| compound | case | functional | remark | result |
|---|---|---|---|---|
| Cl-covered Si(001)-2×1, strained by +3.0% in its plane | reaction H(g) + Cl* → HCl(g) (abstraction by a radical) at a surface Si atom, 2.51 nm² cell | r2SCAN+rVV10 | - | zero-point correction to E_a from the adsorbed state -0.01 eV; ZPE correction to the apparent activation barrier, measured from the separated reactants 0.02 eV; ZPE(adsorbed state before reaction) − ZPE(separated reactants) 0.03 eV; zero-point correction to ΔE_rxn, from the separated reactants to the separated products 0.14 eV |
| amorphous SiO₂ surface bearing 4.1 OH groups per nm² | reaction O-H* + O-Mo(NtBu)2(NMe2)* → (O)2Mo(NtBu)2* + HNMe2 (later ligand exchange; following O-H* + Mo(NtBu)2(NMe2)2 → O-Mo(NtBu)2(NMe2)* + HNMe2; the grafted Mo is bonded to one O of the surface), 1.45 nm² cell | r2SCAN+rVV10 | one patch of a glass that a learned potential made | zero-point energy correction to the activation energy -0.01 eV |